crystal	space group	method	remark	result
BaCaHgP2	#36	r²SCAN	-	theoretical smallest valence-to-conduction band gap at the same k-point 0.824 eV
Ge2Sb4SeTe7	#6	LDA	doubtful: it includes the strain energy of another functional's geometry	formation energy per atom -0.10 eV per atom
Mg3La3CoPd2	P-62m	r²SCAN	-	density of states within about 0.2 eV of the Fermi energy 0.757 states/eV per atom
Hf5RhRu4	P4/mmm	MACE-MPA-0 (machine-learned potential)	-	wavenumber of the lowest-lying optical phonon at the Brillouin zone centre (negative if imaginary) 43.84 cm-1